Simulation summary

Within MS1, In substituting for Si in Ta5B2Si (Fmmm) (1 in 4) is found to have a density of states within about 0.4 eV of the Fermi level of 0.367 states/eV per atom.

Within BEEF-vdW, Cs_Ba (12-fold site) in tetragonal Ba2InSr (P4mm, No. 99) (substituted fraction x = 1/16) is found to have a density of states within about 0.4 eV of the Fermi level of 1.203 states/eV per atom.

Within SCAN+rVV10, rhombohedral AgAu3Sn3 (R-3, No. 148) is found to have a density of states within about 0.4 eV of the Fermi level of 0.338 states/eV per atom.

Within rVV10, Be_Sb (site 1 of 3) in hexagonal Sb2Te (P-3m1, No. 164) (substituted fraction x = 1/24) is found to have a density of states within about 0.4 eV of the Fermi level of 0.206 states/eV per atom.

Within DFT-HSE06, Cd_Ag in tetragonal AgPd6Sb (P4/mmm, No. 123) (substituted fraction x = 1/4) is found to have a density of states within about 0.4 eV of the Fermi level of 0.492 states/eV per atom.

H_i[0] in hexagonal AlB8Mg3 (P6/mmm, No. 191) (48 atoms/cell) was studied in optB88-vdW, where its density of states within about 0.4 eV of the Fermi level equals 0.163 states/eV per atom.

Within r2SCAN+SOC, a neutral C vacancy (site 3 of 8) in TaSiC2 (R3m) (48-atom cell) is found to have a density of states within about 0.4 eV of the Fermi level of 0.276 states/eV per atom.

Within HSEsol, monoclinic FeGa2Y8 (C2/m, No. 12) is found to have a density of states within about 0.4 eV of the Fermi level of 0.652 states/eV per atom.

Within DFT-PBEsol, a neutral Cu-on-Ag antisite in AgCu2 (Fd-3m) (48-atom cell) is found to have a density of states within about 0.4 eV of the Fermi level of 0.299 states/eV per atom.

Within DFT-r2SCAN, Mo substituting for V in VCrB2 (Amm2) (1 in 7) is found to have a density of states within about 0.4 eV of the Fermi level of 0.510 states/eV per atom.

Al substituting for In (12-fold site) in YAgIn5 (P4/mmm) (3.33% Al) was studied in DFT-PBEsol, where its density of states within about 0.4 eV of the Fermi level equals 0.410 states/eV per atom.

orthorhombic MnNi5Zn6 (Immm, No. 71) was studied in HISS, where its density of states within about 0.4 eV of the Fermi level equals 0.231 states/eV per atom, its spin polarisation near the Fermi level equals -9.24 % and its largest spin moment on one atom equals 4.224 μB.